Computed values

When Te (A8, P3121) is measured, the work function is 4.73 eV (thermionic). At the hybrid DFT (HSE06) level, the (0001) surface plane of t-Te (4.0 Å thick) shows a work function of 4.13 eV.
According to DFT (r2SCAN), a neutral Si antisite on the Ni site (Si_Ni) in NiRuSi₂ [P2₁] (32-atom cell, μ_i = μ_i(pure element)) has an energy of formation of 3.09 eV.
At the PET-OMat-S (machine-learned potential) level, the (010) surface plane of CoVSi [Pnma] (7.0 Å thick) shows a specific surface energy of 2.84 J/m^2.
At the PET-OMat-S+D3(BJ) (machine-learned potential) level, SnSiS₂Se₂ [Pm] shows a lowest zone-center optical phonon frequency (negative if imaginary) of 91.70 cm^-1.
At the DFT (PBE) level, a neutral Ru vacancy in BaSrRu2O6 [Imm2] (30-atom cell, from the pure elements) (remark: doubtful) shows an energy of formation of 1.14 eV.
At the GFN1-xTB (tight binding) level, GeC₇ [P-43m] shows a highest Γ-point phonon frequency of the simulation cell of 1205 cm^-1 and a mixing energy relative to C and Ge in the Fd-3m structure of 960.3 meV/atom.
According to DFT (PBEsol), the (11-20) surface of InAlAsSb [R3m] (6.5 Å film) has a specific surface energy of 0.51 J/m^2.
At the DFT (PBEsol) level, Co₈MoTi₃ [P-4m2] shows a density of states N(E) averaged over approximately E_F ± 0.4 eV of 1.508 states/eV per atom, a DOS spin polarization near E_F of -8.81 % and a maximum atom-resolved spin moment of 0.376 μ_B.
In the lab, Si3N4 (phase not stated) shows a mean surface energy of 1.8 J/m² (clean powder surface). At the PET-OMAD-S+D3(BJ) (machine-learned potential) level, the (0001) surface of β-Si3N4 [P63/m] (4.4 Å film) shows a specific surface energy of 3.30 J/m^2.
According to revTPSS, Ti3Co2NiSi3 [Amm2] has a density of states N(E) averaged over approximately E_F ± 0.4 eV of 0.740 states/eV per atom.
At the r2SCAN+D3(BJ) level, a two-dimensional crystal of In₂TeSe [P3m1] (2-layer-thick film) shows an ionization potential (IP) of 5.40 eV.
According to MS2, the (11-20) surface plane of Cd₅S₃Se₂ [R3m] (8.5 Å thick) (remark: doubtful: it includes the strain energy of another functional's geometry) has a specific surface energy of 0.36 J/m^2.
According to r2SCAN+rVV10, tetragonal HfH₂ has a density of states N(E) averaged over approximately E_F ± 0.4 eV of 0.186 states/eV per atom.
According to DFT (PBEsol), PbHCl [P6₃/mmc] has a density of states N(E) averaged over approximately E_F ± 0.4 eV of 0.096 states/eV per atom.
According to MACE-MPA-0 (machine-learned potential), GaSc₃O₆ [R3] has a ΔE_f of -3.23 eV atom⁻¹.
At the DFT (PBE) level, VTa [Cmmm] shows a calculated band-gap energy of 0.00 eV.
According to PBE0@PBE, the (010) surface of Ge2N2O [Cmc21] (11.6 Å film) has an ionization potential (IP) of 7.89 eV.
At the DFT (PBE) level, Ag₂CsCl₂Br [P2₁/m] shows an average electron effective mass of 0.47 m_0.
At the DFT (PBEsol) level, the (100) surface plane of CdPtHf₄ [C2/m] (5.6 Å thick) shows a density of states N(E) averaged over approximately E_F ± 0.2 eV of 2.054 states/eV per atom.
At the DFT-LDA level, the (110) surface plane of Al₂AgCo [P4/mmm] (8.1 Å thick) shows a net magnetic moment μ of 0.00 μB per atom.
According to PBE+D3(BJ), Ge substituting for Ga (Ge_Ga) in GaInSe₂ [P-3m1] (biaxial ε_∥ = -1.2% on (0001), doping level 1/8) has a length of lattice vector a of 3.847 Å, a unit cell dimension c of 16.60 Å, an avg. dopant–NN distance (4 neighbors) of 2.601 Å and a volume change per atom of -0.150 %.
According to DFT (PBEsol), C substituting for N (C_N) (site 1 of 6) in ZrHfN₂ [Pm] (substituted fraction x = 1/12) has a density of states N(E) averaged over approximately E_F ± 0.4 eV of 0.295 states/eV per atom.
At the DFT-LDA level, Nb substituting for Ta in VTaC2 [R-3m] (1 in 7) shows a substitutional energy of 0.09 eV.
According to rev-vdW-DF2, Nb substituting for Al (Nb_Al) in B2 RuAl (6.25% Nb doping) has a density of states N(E) averaged over approximately E_F ± 0.4 eV of 0.696 states/eV per atom.